Calculated properties

| Compound | Space group | Case | Functional | Remark | Result |
|---|---|---|---|---|---|
| H transfer from AlH$_2$(acac)* to the Pt(111) surface, forming AlH(acac)* | - | acac: acetylacetonate | harmonic transition-state theory on rev-vdW-DF2 | this method missed its lab check on barriers; the saddle is mainly another motion than the bond's breaking | log₁₀ of the forward rate constant k$_f$ (s⁻¹) at 200 °C 11.9; log₁₀ of the forward rate constant k$_f$ (s⁻¹) at 300 °C 12.0; log₁₀ of the forward rate constant k$_f$ (s⁻¹) at 400 °C 12.0; log10 of the reactive sticking probability at 300 °C -4.0 |
| amorphous multicomponent oxide with In, Ga and Zn cations in a mole ratio of 3:2:1 | - | O atom (bonded to 2 In and 1 Ga; 3.57 Å from the defect) at an O vacancy holding one H (charge +1; as H on metal; the missing O was bonded to 3 In; nearest metals In at 2.0 Å, In at 2.5 Å, In at 3.2 Å, In at 3.3 Å and Ga at 3.5 Å) | HSE06 on r²SCAN geometries | such values missed their lab check; a learned potential made the glass | ¹⁷O C_Q 4.03 MHz |
| an extra Cl atom in amorphous Ta4N | - | in one cell, at the highest saddle of the easiest endless path, with nearby atoms Ta 2.47, Ta 2.47, Ta 2.49, Ta 2.51, Ta 2.62, Ta 2.98 Å away, without zero-point energy | PBEsol on rescaled r²SCAN geometries | not checked against measurements; a most stable site has a host atom moved to another place, and a lower one may have been missed; for H in metallic glasses such barriers are mostly above the measured ones; a learned potential made the glass | activation energy for diffusion 2.32 eV |
| Si | - | Zn$_{\mathrm{Si}}$-Cr$_{\mathrm{i}}$, net magnetization 3 μB (q = +1), 4 μB (q = 0) | hybrid DFT (HSE06) | such barriers missed their lab check, and real ones can be far lower | Marcus activation energy for electron capture by the defect in charge state +1 1.03 eV; classical barrier to hole trapping by the defect in charge state 0, from configuration-coordinate curves 0.29 eV; E$_b$ (Marcus), hole capture, q = 0 0.24 eV |
| gas-phase ligand exchange Ti(N(CH3)2)3Cp + Zn(C2H5)2 → Ti(N(CH3)2)2(C2H5)Cp + Zn(N(CH3)2)(C2H5) | - | - | ωB97X-D3(BJ) | - | Ti–N interatomic distance for the bond that reacts in the first reactant 1.91 Å; Ti-N Mayer BO (reacting bond, reactant 1) 1.00; Ti Hirshfeld charge (first reactant) 0.44 e; length of the reacting Zn–C bond in the second reactant 1.96 Å; Zn–C Mayer bond order in the second reactant (reacting bond) 0.97; Hirshfeld charge at the Zn center of the second reactant 0.48 e |
| alpha-quartz GeO2 | P3121 | Al on Ge's site next to Si on Ge's site, charge -1, C1 symmetry, local vibrational mode: the 3rd highest of 11 | DFT (r2SCAN) | may lie within the host's longitudinal optical band | fraction of the mode's kinetic energy on an O atom 1.64 Å from the defect's Si (larger fraction of 2 such atoms) 0.30; proportion of the vibrational mode's kinetic energy carried by an O neighbour 1.64 Å away from the Si of the defect (lesser share of 2 such neighbours) 0.26; mode kinetic energy fraction on the defect Si 0.16 |
| monoclinic-phase HfO$_2$($\bar{1}$11) with no adsorbates | - | reaction ZrCp(NMe2)3 → Zr(C5H5)(NMe2)2* + NMe2* (dissociative adsorption), lateral cell area of 1.31 nm² | r²SCAN+rVV10 | not checked against measurements | ΔE$_{rxn}$ from the separated reactants to the product -3.44 eV |
| Pt2Si | I4/mmm | free-standing 3.08 nm thick (001) film, 21 atomic layers, both faces Si-terminated, 300 K, current along [010], by projection on atomic spheres | DFT (r2SCAN) | - | G$_{surf}$/G$_{total}$ (ballistic, surface states having over 75% of their weight within 5 Å of the surface) 0.0 % |
| the first transition state in the aqueous oxidation of the Si-Si bond of SiH2(OH)-SiH3 (a cluster model of silicon) by peracetic acid with HF | - | 3 further explicit waters, etchant at 1 mol/L, its parts already together, multistep oxidation; at this point: Si-O forms and H transfer | B3LYP-D4/C-PCM | - | distance between the central Si and the leaving Si 2.355 Å; magnitude of the unstable-mode frequency 136 cm⁻¹; Si-O distance (forming bond) 2.142 Å; ∠(incoming group···central atom–leaving group) 83 degrees |
| OH⁻-induced splitting of the Si–N bond of the water-solvated silicon nitride cluster SiF$_3$-NHSiH$_3$ | - | plus 4 explicit H2O, etchant conc. 1 M, proceeding associatively | LC-ωPBE-D3(BJ)/SMD//B3LYP-D4 | this method missed its lab check; the change with temperature is unreliable; ωB97M-V's Si-N barriers are far below those from measured etch rates | log10 of the pseudo-first-order Eyring rate constant per bond in s⁻¹ at 80 °C and 1 mol/L etchant 4.7 |
| gaseous Pd(CO) | - | name: carbonylpalladium | binary-encounter-Bethe (BEB) theory on G0W0 levels//ωB97X-D3(BJ) | not checked against measurements | ionization rate constant K$_{iz}$ for Maxwellian electrons at T$_e$ = 2 eV 6.2e-16 m³/s; ionization rate constant K$_{iz}$ for Maxwellian electrons at T$_e$ = 3 eV 3.8e-15 m³/s; ionization rate constant K$_{iz}$ for Maxwellian electrons at T$_e$ = 5 eV 1.9e-14 m³/s; ionization rate constant K$_{iz}$ for Maxwellian electrons at T$_e$ = 10 eV 8.2e-14 m³/s |
| OH-terminated α-cristobalite SiO$_2$(101) with 4.9 single Si-OH groups per nm² | - | band of the O-H stretch of weakly hydrogen-bonded OH bonded to Si (the higher in wavenumber of 2 such; 2 modes per cell) at the reacting site before the step Hf-O-H* + ZrCl4 → Hf-O-ZrCl3* + HCl (earlier: HfCl4 binds at O-H and loses Cl as HCl, then H2O replaces the grafted group's Cl with OH, releasing HCl (three times)), A$_{cell}$ = 1.6 nm² | DFT-PBEsol | such values missed their lab check in r2SCAN+rVV10 | intensity-weighted harmonic frequency ΣI_iω_i/ΣI_i 3605 cm⁻¹ |
| reaction MoOCl$_4$* + Si* -> MoOCl$_3$* + SiCl* on silicon-terminated Mo$_3$Si(110) precovered with 8.9 Si/nm² | - | lateral cell area: 1.35 nm² | rev-vdW-DF2 | this method missed its lab check on clean surfaces' barriers; an adsorbed state may be short-lived; it may split as it lands; only an estimate, as no saddle converged | energy barrier measured from the isolated adsorbed reactants 0.06 eV |
| clean Ru(0001) | - | Mo atom (bonded to 8 C, and to 4 Ru of the surface) of intact adsorbed Mo(C6H6)2, surface concentration Γ = 0.99 nm⁻² | PBEsol ΔSCF on r²SCAN+rVV10 geometries | its lab check passed, but had no case like this; partly dissociated, with a bond stretched by over 18%; its calibration, in a metal, may not carry over; at best metastable, as a reacted form is lower; less sure for a transition metal in a compound | Mo 3d5/2 core-level binding energy relative to E$_F$ (calibrated against one experimental peak) 227.95 eV |
| amorphous InGaO_x (In/Ga = 2/1) | - | In atom (bonded to 6 O; 3.91 Å from the defect) at interstitial H (charge +1; as a hydroxyl; nearest metals In at 2.5 Å, In at 2.6 Å, Ga at 2.6 Å, In at 3.0 Å and In at 3.3 Å) | DFT (r2SCAN) | not checked against measurements; a learned potential made the glass; without the cell's charged background, about 0.2 eV higher per unit of positive charge; with the core hole its sign may differ | initial-state ΔBE(In 1s) vs. the In mean in the defect-free film -0.31 eV; initial-state ΔBE(In 1s) vs. the same atom without the defect -0.07 eV |
| luzonite Ga3AlAs4 | P-43m | interstitial P, an ordered alloy, in the growth that favours it most, with chemical potentials relative to the elements of -0.24 eV for P | r²SCAN with HSE06 band edges | a lower state may be missing; an unsure finite-size correction; not checked against measurements | formation energy E$_f$ of the defect with charge +3 for a Fermi level at the top of the valence band 3.59 eV |